Calculations on MgSnGeSiN4 in P1 with PBE (remark: doubtful) yield a hole mass (harmonic mean over directions) of 3.457 m_e.
With SevenNet-l3i5+D3(BJ) (machine-learned potential), we obtain for a 2D form of In4TeSeS2 in Cm (1 layer thick) a cleavage energy of 0.2 J/m2.
Calculations on a neutral sulfur vacancy defect in calcium sulfate in F-43m (24 atoms per supercell) with PW91 yield a calculated widest gap near the Fermi level of 2.328 eV and a calculated gap between filled and empty levels of 2.112 eV.
With PBEsol, we obtain for an antimony-for-germanium substitution (next to 1 Ge and 3 Si) in SiGe in Cm (biaxial ε∥ = -1% in (10-10) ({211} in cubic indices), 1/27 substitution) a calculated widest gap near the Fermi level of 0.249 eV and a calculated gap between filled and empty levels of 0.000 eV. Experiment gives Si0.5Ge0.5 (alloy, amorphous) an optical gap of 1.45 eV (film, hydrogenated a-Si,Ge:H, about 50 at.% Ge, glow discharge, Tauc plot).
Calculations on the (0 1 0) surface of Hf3Zr2N5 in Immm (4.5-Å-thick slab) with r2SCAN yield a mean distance to the nearest neighbour of 2.212 Å, a distance between the film's outermost nuclei of 2.572 Å and a shortest distance between two atoms of 2.155 Å.
Calculations on ZrTi2N3 in C2/c with MACE-MPA-0 (machine-learned potential) yield a volume of 11 Å³/atom.
Calculations on the (1 0 0) surface of Hg2MgS2Se in I-4m2 (4.2-Å-thick slab) with PW91 yield an electron affinity of 4.1 eV.
Calculations on the (10-10) surface of hafnium nitride in P63/mmc (8.2-Å-thick slab) with r2SCAN (remark: doubtful: it includes the strain energy of another functional's geometry) yield a surface energy of 2.3 J/m2.
With PBE+D3(BJ), we obtain for Fe substituting for Mo (site 2 of 3) in WMo3Se8 in Pmm2 (1 in 6) a substitution energy of 2.3 eV.
With PET-OMAD-S+D3(BJ) (machine-learned potential), we obtain for Hf2ZrS3Se3 in Cm a volume of 21 Å³/atom.
Calculations on a sheet of β-MgCl2 in P-3m1 (1 layer) with PBE0@PBE yield a calculated smallest direct gap of 8.192 eV. In the lab, bulk MgCl2 (R-3m) shows a band gap of 9.2 eV.
Calculations on a sheet of Bi2Te3 in R-3m (3 layers) with PBE+D3(BJ) yield a mean electron effective mass of 0.08 m_e.
Calculations on Cd3HgS4 in Pm with PBE yield a formation energy of -0.5 eV/atom.
Calculations on the (1 1 0) surface of iron in Im-3m (13.6-Å-thick slab) with PBEsol (remark: doubtful: it includes the strain energy of another functional's geometry) yield a surface energy of 3.2 J/m2. Measurements on Fe (bcc, Im-3m) find a mean surface energy of 2.1 J/m².
Calculations on a neutral silicon vacancy defect (site 5 of 5) in SnSi5C6 in P3m1 (36-atom supercell, elemental reference states) with AM05 (remark: doubtful: it includes the strain energy of another functional's geometry) yield a formation energy of 7.7 eV.
With PBE, we obtain for MgCd2Zn3O6 in P31m a bulk modulus of 111 GPa.